DFT results

We ran r2SCAN meta-GGA on Y3IrPd2Al3(10-10) [P-62m, #189] (6.0 Å thick film) and found that its surface energy γ is 1.35 J/m^2.
When ScFe4P2(001) [P42/mnm, #136] (7.0 Å thick film) is calculated with HSE06 hybrid DFT (remark: doubtful), the work function is 4.19 eV.
When Cd3Zn2SeTe4(100) [Imm2, #44] (8.8 Å thick film) is calculated with r2SCAN+SOC (remark: doubtful: it includes the strain energy of another functional's geometry), the surface energy γ is 0.26 J/m^2.
We ran r2SCAN meta-GGA on Sc2Co2Si(100) [C2/c, #15] (12.7 Å thick film) and found that its density of states within about 0.2 eV of the Fermi energy is 0.878 states/eV per atom.
When CaMnAsH(100) [P4/nmm, #129] (3.8 Å thick film) is calculated with PBEsol+SOC, the largest atomic spin magnetic moment is 3.036 μ_B and the largest single-atom μ_orb (magnitude) is 0.030 μ_B.
We ran r2SCAN meta-GGA on a neutral titanium antisite on the zirconium site (site 1 of 2) in Ti2Zr2MoC5 [R3m, #160] (40-site supercell, all Δμ = 0 relative to the elemental phases) and found that its ΔEf is 0.02 eV.
When Po2S3O [Pn-3m, #224] is calculated with DFT-LDA (remark: doubtful: it includes the strain energy of another functional's geometry), the enthalpy of formation is -0.07 eV/atom.
When a neutral oxygen monovacancy (next to 2 Co, 1 Fe and 1 Ni) in CoFeNiO4 [Imma, #74] (28-site supercell, all Δμ = 0 relative to the elemental phases) is calculated with r2SCAN+rVV10 (remark: doubtful: it includes the strain energy of another functional's geometry), the ΔEf is 6.20 eV.
When cobaltic chloride [C2/m, #12] is calculated with DFT-LDA (remark: doubtful), the hole effective mass (harmonic mean over directions) is 2.833 m_e.
We ran DFT (PBEsol) on ordered Hf0.5Zr2.5Ru2(110) [P4/mmm, #123] (6.9 Å thick film) and found that its surface energy γ is 2.14 J/m^2.
We ran HSE06 hybrid DFT on Mo2Rh2Pt5(100) [C2/m, #12] (12.4 Å thick film) and found that its work function is 5.01 eV.
When Pt4NiAg(101) [P4/mmm, #123] (8.0 Å thick film) is calculated with r2SCAN meta-GGA, the work function is 4.98 eV.
When Ta3As(100) [I-4, #82] (12.9 Å thick film) is calculated with r2SCAN+SOC, the density of states within about 0.2 eV of the Fermi energy is 0.627 states/eV per atom.
When a nickel-for-cobalt substitution in ScCo4Al [F-43m, #216] (1 out of 16) is calculated with HSE06 hybrid DFT (remark: doubtful: the cells may be in different spin or electronic states, so their differences needn't come from the stated change), the density of states within about 0.4 eV of the Fermi energy is 0.348 states/eV per atom, the near-EF spin polarization is -3.87 %, the net μ_spin per cell is 25.04 μ_B and the largest atomic spin magnetic moment is 1.943 μ_B.
We ran OFR2 on Zr substituting for Ti in TiNbCo4Al2 [P-4m2] (1 in 4) and found that its density of states within about 0.4 eV of the Fermi energy is 0.821 states/eV per atom.
We ran r2SCAN+D3(BJ) on a neutral Zn vacancy in Y3PdZn3Si2 [P31m] (27-atom cell) and found that its density of states within about 0.4 eV of the Fermi energy is 0.394 states/eV per atom.
We ran DFT (PBEsol) on CsUAgSe3(110) [Cmcm, #63] (8.1 Å thick film) and found that its density of states within about 0.2 eV of the Fermi energy is 0.973 states/eV per atom, its near-EF spin polarization is 100 % and its largest atomic spin magnetic moment is 1.875 μ_B.
When the (100) surface of InAl4P5 [I-4] (13.1 Å film) is calculated with AM05, the electron affinity is 4.23 eV.
When MgCdSSe [P4/mmm, #123] is calculated with DFT (PBEsol), the volume is 20.1 Å^3/atom.
We ran r2SCAN meta-GGA on CaRuCuSi2 [I-4m2, #119] and found that its unit-cell parameter a is 4.017 Å, its unit cell dimension c is 10.11 Å, its density ρ is 5.309 g/cm3, its mean NN distance is 2.525 Å and its shortest interatomic distance is 2.380 Å.
We ran r2SCAN+rVV10 on nickel(II) metavanadate(001) [C2/c, #15] (8.0 Å thick film) (remark: doubtful: it includes the strain energy of another functional's geometry) and found that its surface energy γ is 1.05 J/m^2.
When Fe substituting for Ir in La2IrPd [Fm-3m] (1 in 8) is calculated with PBEsol+DMFT, the largest long-lived d-shell local moment in the paramagnetic state is 2.406 μ_B and the max. instantaneous d moment is 2.656 μ_B.
When LiSnS2 [R-3m, #166] is calculated with TASK, the density of states within about 0.2 eV of the Fermi energy is 0.358 states/eV per atom and the average band velocity magnitude at EF is 4.580 10⁵ m/s.
We ran DFT (PBEsol) on Cu3VSTe3 [R3m, #160] and found that its enthalpy of formation is -0.31 eV/atom.